According to optB88-vdW//rev-vdW-DF2, AlH(CH₃)₂ on the Al-precovered (14.3 atoms nm⁻²), Al/Co-terminated CoAl(110) surface (0.91 nm² cell) (remark: the same calculation in rev-vdW-DF2 missed its lab check on clean surfaces; it may split as it lands) has an adsorbate binding energy (negative = attractive) of -1.76 eV. At the r2SCAN+rVV10 level, P42/nmc tetragonal HfO₂ containing 3.12% strontium and 6.25% niobium on the metal sites (stress-free, one quasi-random Hf29Nb2SrO64 cell) (remark: the tetragonal cell is distorted, and is tetragonal only on average) shows an effective coordination number of oxygen of 3.3 and a mean bond distance of O to its bonded neighbours of 2.131 Å. According to RPBE ΔSCF on r2SCAN+rVV10 geometries, a C atom (bonded to 3 H and C; one of 4 alike) of intact adsorbed Hf(NEtMe)4 on clean (100) surface of TiN (coverage 0.56 per nm²) (remark: not checked against measurements; the hole is probably overscreened in this small cell; a charge-transfer final state, so the main line may lie higher) has a core-level C 1s binding-energy shift (relative to C bonded to 3 H and C in gaseous Hf(NEtMe)4, after adding the adsorbate-free surface's work function) of -1.25 eV. At the r2SCAN+rVV10 level, a 5-atom Sb cluster on β-Si3N4(10-10) with 4.5 NH2 and 4.5 NH per nm² (lowest form found, unreacted with the surface) (remark: this method missed its lab check) shows an energy gain per atom on clustering of isolated adatoms (positive if clustering is favourable) of 1.87 eV, an energy required to detach a single atom from the cluster onto the bare surface as an isolated adatom of 1.22 eV, an energy released per atom on forming the adsorbed cluster from free gas-phase atoms (positive if exothermic) of 2.28 eV and an energy cost of dividing into two surface-bound clusters with 3 and 2 atoms of 1.37 eV. According to r2SCAN + one-dimensional multiphonon theory with HSE06 coupling, the As–H complex (As(Si)–Hᵢ) in 4H-SiC (space group #186) (on the hexagonal site of Si, net spin 0 μB at charge +2 and 1 μB at charge +1, in a metastable form at charge +1) (remark: a lower electronic state was found; one charge is never the lowest (negative U); the pair isn't bound at some charges; one vibration describes it poorly; from an extrapolated curve; near or past the s-wave limit, so it only shows fast capture; such values missed their lab check badly, and real capture can be far faster) has a direct NMP electron capture cross section, 300 K, charge state +2 of 1.1e-13 cm². At the TASK level, a Ge vacancy near the interface of SiO2 on Si0.5Ge0.5(001) strained to Si (9.1 Å into the Si0.5Ge0.5 from interface 2, at a site bonded to 2 Ge + 2 Si) (remark: one site in one model; a nearby site is lower; a lower state of another sort isn't counted; not converged with the cell's size; the same calculation in HSE06 missed its lab check) shows a defect effective U parameter centered on charge state -1 of 0.28 eV, a defect effective U parameter centered on charge state -2 of 0.80 eV and a defect effective U parameter centered on charge state -3 of 0.19 eV. According to r2SCAN, the O–vacancy complex (O(Se)–V(W)) in 2H-WSe₂ (2H polytype, at the measured lattice, charge -3, Cs symmetry, local vibrational mode: the 3rd highest of 4) (remark: may lie within the host's longitudinal optical band) has a harmonic frequency of 328 1/cm. At the PBEsol on HSE06 geometries level, substitutional Si on the Y site (Si(Y)) in C-type Y₂O₃ (charge 0, spin 1/2, on the Y site with 6 O at a mean 2.28 Å, about C1 symmetry, nucleus: Y with 6 O at 2.20 to 2.65 Å, with the most spin) (remark: hardly checked against measurements for such a metal; this charge is never the stable one; the orbital term is left out, and may be large; the isotropic part lacks core polarization) shows an isotropic hyperfine constant a of yttrium-89 of -80.3 MHz and an Y-89 axial HFCC b (A∥ = a_iso + 2b) of -3.69 MHz. At the rev-vdW-DF2//r2SCAN+rVV10 level, the reaction Ga* + 3 F* + H2O(g) → Ga vacancy + GaF2(OH)(g) + HF(g) at a top Ga atom (originally bonded to 5 F) on GaF₃(011̄2), fivefold site (2.01 nm² cell) (remark: r2SCAN+rVV10 missed its lab check on which materials etch) shows a ΔE_rxn per atom removed (overall reaction) of 3.88 eV. At the optB86b-vdW on r2SCAN geometries level, interstitial vanadium diffusion in TiSi₂ (space group #63) (axes a < c < b) (remark: not checked against measurements) shows an Em along [100] of 2.25 eV, a migration barrier within the (010) plane of 2.39 eV, an Em (3D), upper bound of 3.15 eV and a solution energy at the highest saddle point, relative to bulk V of 4.86 eV. According to r2SCAN, substitutional Au on the Zr site (Au(Zr)) in ZrSi₂ (space group #63) (rich limits set by the pure elements or spontaneous vacancies, ignoring other compounds) (remark: not checked against measurements) has a dissolution energy of Au from bulk Au (Zr-rich) of 3.67 eV and a dissolution energy of Au from bulk Au (Si-rich) of 2.08 eV. According to r2SCAN+rVV10, SnSSe(S-Sn-Se)/SnSe₂, halfway between AbC AbC and AbC BcA, SnSSe on top and its atoms listed from the bottom (sites lettered from the bottom, anions in capitals, strained to a common lattice) (remark: not checked against measurements) has a ΔE_stack vs. AbC AbC of 24.86 meV per unit cell, a spacing of the atomic planes bounding the van der Waals gap of 3.233 Å and a change in electrostatic potential from the bottom vacuum to the top vacuum of 254.9 mV. At the PBEsol on HSE06 geometries level, P on Si's site next to a vacancy of Si in HfSiO4 (space group I41/amd) (charge 0, spin 1/2, about C1 symmetry) shows a total spin population on the Hf atoms of 0.01 electrons, a total spin population on the O atoms of 0.99 electrons, a total spin population on the P atoms of 0.00 electrons and a total spin population on the Si atoms of 0.00 electrons. At the HSE06 on r2SCAN geometries level, an O atom (bonded to 1 Ga and 3 Zn at 1.90 to 2.06 Å) in amorphous phase of In-Ga-Zn-O with 1:2:1 cation stoichiometry (defect-free, quenched sample 7) (remark: such values missed their lab check; a learned potential made the glass) shows a NQCC C_Q for ¹⁷O of 2.34 MHz. At the r2SCAN molecular dynamics level, the recoil ejection of F from the surface of initially adsorbate-free Mo(110) slab with F added at an areal density of 1.2 nm⁻² (kick along the outward normal to the F atom, which has 3 F-Mo bonds to the surface and is outermost, 0.84 nm² cell at 0 K, one trajectory after a recoil of 5.442 eV) (remark: the fragment may still share charge with the slab where its flight was stopped) shows a restoring force on F at 7.44 fs of 2.42 eV/Å, a restoring force on F at 15.84 fs of 2.32 eV/Å, a restoring force on F at 24.03 fs of 1.79 eV/Å, a restoring force on F at 35.73 fs of 1.10 eV/Å, a restoring force on F at 49.63 fs of 0.40 eV/Å and a restoring force on F at 62.33 fs of 0.25 eV/Å. According to r2SCAN with half a core hole, an O atom (neighbours Zn at 1.91 Å (which has 4 O), Zn at 1.93 Å (4 O), In at 2.15 Å (5 O); 3.14 Å from the defect) at an O vacancy (charge +2; the missing O was bonded to 1 In and 3 Zn; nearest metals Zn at 2.5 Å, In at 2.8 Å, Zn at 2.9 Å, Zn at 3.0 Å and Zn at 3.1 Å) in amorphous InZnO_x (In/Zn = 1/2) (1 eV broadening, energy scale calibrated to ZnO's measured peak) (remark: such values missed their lab check; a learned potential made the glass) has an O K-edge absorption onset at a cross section of 0.25 Mb of 530.78 eV, a centre of gravity of the oxygen K-edge X-ray absorption spectrum over 528–548 eV of 538.73 eV, a X-ray absorption peak energy Ep (O K edge, 1st of 5 peaks) of 533.9 eV, an O K-edge NEXAFS peak energy (2nd peak out of 5) of 535.7 eV, an O K-edge XANES peak position (peak 3 of 5) of 537.4 eV and a X-ray absorption peak energy Ep (O K edge, 4th of 5 peaks) of 539.5 eV. According to r2SCAN with a full core hole, an O atom (neighbours Zn at 1.87 Å (which has 3 O), In at 2.17 Å (6 O), In at 2.20 Å (5 O), In at 2.25 Å (5 O); 2.56 Å from the defect) at an O vacancy (charge +2; the missing O was bonded to 2 In, 1 Ga and 1 Zn; nearest metals In at 2.4 Å, In at 2.5 Å, Zn at 2.6 Å, Ga at 2.8 Å and Zn at 2.9 Å) in amorphous phase of In-Ga-Zn-O with 2:1:3 cation stoichiometry (1 eV broadening, energy scale calibrated to ZnO's measured peak) (remark: such values missed their lab check; a learned potential made the glass) has an O K-edge absorption onset at a cross section of 0.25 Mb of 532.09 eV, a centre of gravity of the oxygen K-edge X-ray absorption spectrum over 528–548 eV of 538.51 eV, a X-ray absorption peak energy Ep (O K edge, 1st of 3 peaks) of 533.5 eV, an O K-edge NEXAFS peak energy (2nd peak out of 3) of 536.7 eV and an O K-edge XANES peak position (peak 3 of 3) of 540.7 eV. At the transition-state theory with Eckart tunneling on CCSD(T)//ωB97X-D3(BJ) (ωB97X-V for some structures) level, the reaction of WH(O)F₃ with H₂ to form WH₂(O)F₂ and HF in the gas phase (remark: the same calculation in ωB97M-V missed its lab check on rates; its basis overbinds saddles with such heavy atoms, so the barrier is probably too low) shows a log10 of the bimolecular rate constant in cm³/(molecule·s) at 100 °C (high-pressure limit) of -33.3, a log10 of the bimolecular rate constant in cm³/(molecule·s) at 200 °C (high-pressure limit) of -28.8, a log10 of the bimolecular rate constant in cm³/(molecule·s) at 300 °C (high-pressure limit) of -25.9 and a log10 of the bimolecular rate constant in cm³/(molecule·s) at 400 °C (high-pressure limit) of -23.8. At the HSE06-D3(BJ)//r2SCAN+rVV10 level, the etch step (*NH)2(*O)SiF + HF(g) + HF(g) → (*NH)2SiF2 + *OH + HF(g) (HF breaking the Si-O back bond, with a second HF as the proton's relay; NH in place of two of the site's O neighbours) on SiO₂(101) surface in the α-cristobalite phase with a silanol number of 4.9 OH/nm² (single silanols) (1.63 nm² cell) (remark: r2SCAN+rVV10 missed its lab check on barriers; a higher saddle may lie on the way; the saddle covers only a later part of the step; the saddle covers only part of the step) shows a reverse barrier from the adsorbed products of 1.25 eV. At the r2SCAN-D4/SMD//B3LYP-D4 level, the aqueous cleavage of the Si-O bond of SiF3-OSiF3 (a cluster model of SiO2) by H3PO4 (3 further explicit waters, etchant at 1 mol/L, associative path) (remark: this method missed its lab check; the change with temperature is unreliable) shows a log10 of the pseudo-first-order Eyring rate constant per bond in s⁻¹ at 80 °C and 1 mol/L etchant of 7.2 and a log10 of the pseudo-first-order Eyring rate constant per bond in s⁻¹ at 160 °C and 1 mol/L etchant of 6.1. According to HSE06, the Ga–Ti complex (Ga(Mg)–Ti(Mg)) in rock-salt MgO (charge -1, spin 1, about C2v symmetry, nucleus: Ti with 6 O at 2.16 to 2.28 Å, part of the defect and with the most spin) (remark: transition-metal guests' couplings missed their lab check; much of the isotropic part may be the PAW potential's error; the orbital term is left out, and may be large) has a ⁴⁷Ti hyperfine matrix eigenvalue with the smallest absolute value of 21.8 MHz, a ⁴⁷Ti principal hyperfine coupling constant (intermediate in magnitude) of 42.8 MHz, a ⁴⁷Ti hyperfine matrix eigenvalue with the largest absolute value of 44.4 MHz and a core correction A1c to the isotropic ⁴⁷Ti HFCC of 49.7 MHz. At the RPBE//rev-vdW-DF2 level, the elementary step BH₃(ad) → BH₂(ad) + H(ad) on acac-modified Rh(111) (ligand density 1.9 nm⁻²) (1.57 nm² cell, acac: acetylacetonate) (remark: not checked against measurements) shows a reaction energy E_rxn, non-interacting separate adsorbates of -0.10 eV. At the r2SCAN+rVV10 level, a surface Ti atom (bonded to 5 O and H; 0.9 Å below the adsorbate-free surface's top heavy atom) beside intact adsorbed trisilylamine on bare TiO₂ anatase (101) surface (coverage 0.86 per nm²) (remark: at best metastable, as a reacted form is lower) shows a minimum Ti–O bond length of 1.79 Å, a longest Ti-O bond distance of 2.03 Å and a r(Ti-H) of 2.20 Å. According to rev-vdW-DF2//r2SCAN+rVV10, the ligand transfer F* + Zn(CH3)2 → CH3* + ZnF(CH3), which hands CH3 to a top Ga atom (originally bonded to 3 F and 2 O) on β-Ga₂O₃(010) slab with a fluorinated surface holding 11.6 F per nm² (1.37 nm² cell) (remark: r2SCAN+rVV10 missed its lab check on barriers; no saddle was found; the product has a lower form; the surface is metastable, as it has a lower form) has an overall energy barrier, desorption included (largest energy rise from any state to any later state) of 1.77 eV.